Computed values

Task: estimate the r²SCAN+rVV10 result for Pm-3m HfIr3(100) on top of P4_2/nmc zirconia(001).
Answer: minimum interfacial distance 2.04 Å and interface dipole potential step ΔV 0.62 eV

Task: estimate the r²SCAN+rVV10 with HSE06 band edges result for Pbca palladium disulfide (001) grown on P4/nmm calcium hydride chloride (001).
Answer: VBO (film − the substrate) 1.92 eV and CBO (film − the substrate) -2.10 eV